DD-PBE0 gives an O vacancy holding one H in amorphous InGaZnO4 (47 sampled sites that can trap electrons, Fermi level at the conduction band minimum) (remark: a learned potential made the glass; not checked against measurements) a fraction of sites with stable charge state +1 of 94 % and a fraction of sites with stable charge state -1 of 6 %.